Formula  System  Theory  Remark  Result
amorphous HfO2 film surface with an areal OH density of 6.7/nm²  (cyclopentadienyl)indium adsorbed, 1.19 nm² cell  r2SCAN+rVV10  not checked against measurements; one patch of a glass that a learned potential made  E_ads of the molecule (negative = bound) -0.86 eV
TiN(111) surface with a full O monolayer at bulk-continuation N sites, one in three O present as O-H  reaction C5H13O2Si* + H2 → C5H14O2Si + H* at a full inhibitor layer of trimethoxy(propyl)silane (bound by Si(nPr)(OMe)3 + H* → SiC5H13O2* + CH4O; 1.8 per nm²), 1.62 nm² cell  r2SCAN+rVV10  -  interatomic distance across the newly formed H–O bond in the relaxed product 0.96 Å